## Pt2SSe2Te (P21), sheet, 1 layer
r2SCAN+rVV10 results
average nearest-neighbor distance: 2.378 Å
height difference Δz between the highest and lowest atoms: 1.829 Å
lattice parameter a: 5.647 Å
lattice constant b: 5.845 Å